Compound; Space group; Case; Theory; Remark; ²⁷Al CQ [MHz]; Electric field gradient asymmetry parameter
wurtzite AlN; P63mc; Hf on Al's site next to interstitial H, charge +1, spin 1/2, about Cs symmetry, nucleus: Al with 4 N at 1.88 to 1.90 Å, 3.91 Å from the atom with the most spin, mean of 2 alike; HSE06 hybrid DFT; "this charge is never the stable one; the sign means little, as η is near 1"; 2.00; 0.91